Computed values

[PBE0-D3(BJ)] gas-phase reaction Hf(SH)4 → Hf(SH)3 + SH (remark: not checked against measurements): BDE at 298 K = 396.3 kJ mol⁻¹, ΔS of reaction at T = 298 K and p = 1 bar = 168 J/(mol K)